Calculated properties

monoclinic HfO2 (P21/c), N on O's site next to interstitial H, charge -1, spin 1/2, on the O site with 3 Hf at a mean 2.08 Å, about C1 symmetry, nucleus: Hf with 7 O at 2.08 to 2.25 Å, 3.26 Å from the atom with the most spin by r2SCAN on HSE06 geometries (remark: hardly checked against measurements for such a metal; this charge is never the stable one; the orbital term is left out, and may be large; the isotropic part lacks core polarization) -> Hf-177 isotropic HFCC -27.9 MHz, ¹⁷⁷Hf anisotropic hyperfine parameter b (A∥ = a + 2b) 4.76 MHz